Computed values

compound	symmetry	system	method	result
rock-salt niobium(IV) carbide	-	+1.6% (001) biaxial strain, out-of-plane dimension fixed	r²SCAN	basal-plane ρλ 7.310 10⁻¹⁶ Ω m²; ρλ figure of merit for c-axis transport 7.298 10⁻¹⁶ Ω m²; E_strain 13.17 meV atom⁻¹; average of the two in-plane principal stresses (tension taken as positive) 11.26 GPa
trigonal InAg2Au	P3m1, no. 156	-	GGA-PBEsol	basal-plane ρλ 12.57 10⁻¹⁶ Ω m²; ρλ figure of merit for c-axis transport 13.10 10⁻¹⁶ Ω m²; VRH Poisson's ratio 0.389; longitudinal sound speed in the polycrystalline material 3.412 km/s; isotropic aggregate VS 1.452 km/s; Debye temperature derived from elastic moduli 186.1 K
AgPdSn2	P-3m1	on the lattice of AgCuSn2	r²SCAN	basal-plane ρλ 9.715 10⁻¹⁶ Ω m²; ρλ figure of merit for c-axis transport 14.26 10⁻¹⁶ Ω m²
D022 titanium trialuminide	-	+0.75% isotropic strain within the (001) plane	GGA-PBEsol	basal-plane ρλ 14.11 10⁻¹⁶ Ω m²; ρλ figure of merit for c-axis transport 14.81 10⁻¹⁶ Ω m²; E_strain 1.599 meV atom⁻¹; average of the two in-plane principal stresses (tension taken as positive) 1.982 GPa
AlB2-type NbB2	P6/mmm	-	GGA-PBEsol	basal-plane ρλ 6.113 10⁻¹⁶ Ω m²; ρλ figure of merit for c-axis transport 5.849 10⁻¹⁶ Ω m²
NiAs-type SnCu	P63/mmc	-2.4% biaxial strain in the (0001) plane	r²SCAN	basal-plane ρλ 8.435 10⁻¹⁶ Ω m²; ρλ figure of merit for c-axis transport 10.59 10⁻¹⁶ Ω m²; E_strain 13.12 meV atom⁻¹; average of the two in-plane principal stresses (tension taken as positive) -4.591 GPa
TiMoVC2	R3m	-	GGA-PBEsol	basal-plane ρλ 13.67 10⁻¹⁶ Ω m²; ρλ figure of merit for c-axis transport 12.67 10⁻¹⁶ Ω m²; VRH Poisson's ratio 0.260; longitudinal sound speed in the polycrystalline material 8.084 km/s; isotropic aggregate VS 4.602 km/s; Debye temperature derived from elastic moduli 687.1 K
Mo2RuCu	P4mm	-	r²SCAN	basal-plane ρλ 9.817 10⁻¹⁶ Ω m²; ρλ figure of merit for c-axis transport 10.06 10⁻¹⁶ Ω m²
face-centered cubic platinum	-	-3% isotropic strain within the (001) plane	r²SCAN	basal-plane ρλ 3.632 10⁻¹⁶ Ω m²; ρλ figure of merit for c-axis transport 3.722 10⁻¹⁶ Ω m²; E_strain 21.61 meV atom⁻¹; average of the two in-plane principal stresses (tension taken as positive) -9.168 GPa
fluorite-type NbH2	Fm-3m	+2.4% uniaxial strain along [001], other dimensions held	RPBE	basal-plane ρλ 8.550 10⁻¹⁶ Ω m²; ρλ figure of merit for c-axis transport 7.535 10⁻¹⁶ Ω m²
silicon-II	-	-	r²SCAN	basal-plane ρλ 6.540 10⁻¹⁶ Ω m²; ρλ figure of merit for c-axis transport 6.362 10⁻¹⁶ Ω m²
tetragonal NbVC	I-4m2, no. 119	-	GGA-PBEsol	basal-plane ρλ 9.230 10⁻¹⁶ Ω m²; ρλ figure of merit for c-axis transport 16.09 10⁻¹⁶ Ω m²; VRH Poisson's ratio 0.343; longitudinal sound speed in the polycrystalline material 6.621 km/s; isotropic aggregate VS 3.236 km/s; Debye temperature derived from elastic moduli 464.6 K
AlB2-type yttrium diboride	P6/mmm, no. 191	-3.6% (0001) biaxial strain, out-of-plane dimension fixed	GGA-PBE	basal-plane ρλ 9.021 10⁻¹⁶ Ω m²; ρλ figure of merit for c-axis transport 13.77 10⁻¹⁶ Ω m²; E_strain 43.78 meV atom⁻¹; average of the two in-plane principal stresses (tension taken as positive) -17.14 GPa
rhombohedral WSiC2	R3m, no. 160	-	r²SCAN	basal-plane ρλ 13.35 10⁻¹⁶ Ω m²; ρλ figure of merit for c-axis transport 27.68 10⁻¹⁶ Ω m²
rhombohedral IrRu5	R32, no. 155	-	GGA-PBEsol	basal-plane ρλ 5.842 10⁻¹⁶ Ω m²; ρλ figure of merit for c-axis transport 4.330 10⁻¹⁶ Ω m²; VRH Poisson's ratio 0.250; longitudinal sound speed in the polycrystalline material 6.681 km/s; isotropic aggregate VS 3.855 km/s; Debye temperature derived from elastic moduli 536.1 K
tetragonal lanthanum dicarbide	-	+2% isotropic strain within the (001) plane	r²SCAN	basal-plane ρλ 15.62 10⁻¹⁶ Ω m²; ρλ figure of merit for c-axis transport 9.346 10⁻¹⁶ Ω m²
trigonal NbTaC	P3m1, no. 156	-	r²SCAN	basal-plane ρλ 25.98 10⁻¹⁶ Ω m²; ρλ figure of merit for c-axis transport 21.73 10⁻¹⁶ Ω m²
trigonal Ti2CuAg	P3m1, no. 156	-	r²SCAN	basal-plane ρλ 24.85 10⁻¹⁶ Ω m²; ρλ figure of merit for c-axis transport 28.91 10⁻¹⁶ Ω m²
trigonal WZrC	P3m1, no. 156	at the lattice parameters of TiWC	r²SCAN	basal-plane ρλ 20.15 10⁻¹⁶ Ω m²; ρλ figure of merit for c-axis transport 22.85 10⁻¹⁶ Ω m²
hexagonal AgLi	P-6m2, no. 187	at the lattice parameters of LiPt	r²SCAN	basal-plane ρλ 7.823 10⁻¹⁶ Ω m²; ρλ figure of merit for c-axis transport 9.695 10⁻¹⁶ Ω m²
tetragonal WGeSi	I4mm, no. 107	-	DFT-LDA	basal-plane ρλ 48.41 10⁻¹⁶ Ω m²; ρλ figure of merit for c-axis transport 33.82 10⁻¹⁶ Ω m²
MoP	P-6m2	at 16 GPa	GGA-PBE	basal-plane ρλ 12.20 10⁻¹⁶ Ω m²; ρλ figure of merit for c-axis transport 8.759 10⁻¹⁶ Ω m²
D022 tantalum trialuminide	I4/mmm, no. 139	-	r²SCAN	basal-plane ρλ 63.14 10⁻¹⁶ Ω m²; ρλ figure of merit for c-axis transport 46.22 10⁻¹⁶ Ω m²; VRH Poisson's ratio 0.182; longitudinal sound speed in the polycrystalline material 6.538 km/s; isotropic aggregate VS 4.077 km/s; Debye temperature derived from elastic moduli 534.8 K
TaAl	P4/mmm	-	GGA-PBE	basal-plane ρλ 15.88 10⁻¹⁶ Ω m²; ρλ figure of merit for c-axis transport 9.384 10⁻¹⁶ Ω m²
nickeline (nickel arsenide)	-	uniaxial strain ε = +0.75% along [0001]	GGA-PBEsol	basal-plane ρλ 8.326 10⁻¹⁶ Ω m²; ρλ figure of merit for c-axis transport 7.733 10⁻¹⁶ Ω m²; E_strain 0.408 meV atom⁻¹; longitudinal stress in uniaxial tension (+) or compression (−) 1.267 GPa
NiAs-type palladium antimonide	-	-	r²SCAN	basal-plane ρλ 10.28 10⁻¹⁶ Ω m²; ρλ figure of merit for c-axis transport 10.11 10⁻¹⁶ Ω m²
Au	Fm-3m	-1% biaxial strain in the (001) plane	r²SCAN	basal-plane ρλ 8.533 10⁻¹⁶ Ω m²; ρλ figure of merit for c-axis transport 8.403 10⁻¹⁶ Ω m²; average of the two in-plane principal stresses (tension taken as positive) -0.502 GPa
tetragonal AlCuHf2	P4/mmm, no. 123	-	GGA-PBEsol	basal-plane ρλ 9.946 10⁻¹⁶ Ω m²; VRH Poisson's ratio 0.306; longitudinal sound speed in the polycrystalline material 4.312 km/s; isotropic aggregate VS 2.279 km/s; Debye temperature derived from elastic moduli 294.1 K
gamma-molybdenum monocarbide	P-6m2, no. 187	-	GGA-PBEsol	basal-plane ρλ 15.14 10⁻¹⁶ Ω m²; ρλ figure of merit for c-axis transport 18.42 10⁻¹⁶ Ω m²
NaCl-type tin arsenide	-	uniaxial strain ε = +2% along [001]	r²SCAN	basal-plane ρλ 9.581 10⁻¹⁶ Ω m²; ρλ figure of merit for c-axis transport 9.788 10⁻¹⁶ Ω m²; E_strain 4.102 meV atom⁻¹; longitudinal stress in uniaxial tension (+) or compression (−) 2.662 GPa
B2 YZn	Pm-3m	+1.5% uniaxial strain along [001]	r²SCAN	basal-plane ρλ 11.69 10⁻¹⁶ Ω m²; ρλ figure of merit for c-axis transport 11.50 10⁻¹⁶ Ω m²; E_strain 0.916 meV atom⁻¹; longitudinal stress in uniaxial tension (+) or compression (−) 0.888 GPa
cubic Rh3Hf	Pm-3m, no. 221	-2.4% isotropic strain within the (001) plane	r²SCAN	basal-plane ρλ 7.108 10⁻¹⁶ Ω m²; ρλ figure of merit for c-axis transport 7.650 10⁻¹⁶ Ω m²; E_strain 20.85 meV atom⁻¹; average of the two in-plane principal stresses (tension taken as positive) -9.613 GPa